Compound, Case, Method, Remark, Result
amorphous SiO2 surface at a coverage of 4.1 OH per nm², "C atom (bonded to 3 H and Al; C-Al 1.96 Å; one of 2 alike) of intact adsorbed AlMe3, adsorbate coverage of 0.69 per nm²", HSE06 ΔSCF on r2SCAN+rVV10 geometries, "its lab check passed, but had no case like this; one small patch, and a learned potential made the glass; the surface is metastable, as it has a lower form; at best metastable, as a reacted form is lower", C 1s XPS binding energy referred to the vacuum level of the surface before adsorption and calibrated to a single measured peak 288.12 eV
bare Mo(110), "C atom (in C10H14CuO4; bonded to 3 H and C, and to Mo of the surface) of the adsorbed product of the step Cu(acac)2 → Cu(acac)* + acac*, coverage 0.89 per nm²", r2SCAN ΔSCF on r2SCAN+rVV10 geometries, "its lab check passed, but had no case like this; the product may have lower forms", carbon 1s electron binding energy below the Fermi level after calibration against a single experimental peak 285.05 eV
clean W(110) surface, "C atom (in C6H15NSi; bonded to H, N and 2 C; one of 2 alike) of reacted SiH3(NiPr2) (split into C6H16NSi (on W) and H (on W)), adsorbate coverage of 0.88 per nm²", RPBE ΔSCF on r2SCAN+rVV10 geometries, "its lab check passed, but had no case like this; other products may be lower", carbon 1s electron binding energy below the Fermi level after calibration against a single experimental peak 285.67 eV
amorphous Al2O3 surface at a coverage of 7.2 OH per nm², "C atom (bonded to 3 H and In; one of 3 alike) of intact adsorbed InMe3, adsorbate coverage of 0.90 per nm²", HSE06 ΔSCF on r2SCAN+rVV10 geometries, "its lab check passed, but had no case like this; one small patch, and a learned potential made the glass; the surface is metastable, as it has a lower form; at best metastable, as a reacted form is lower; a bond of the surface opens", C 1s XPS binding energy referred to the vacuum level of the surface before adsorption and calibrated to a single measured peak 287.94 eV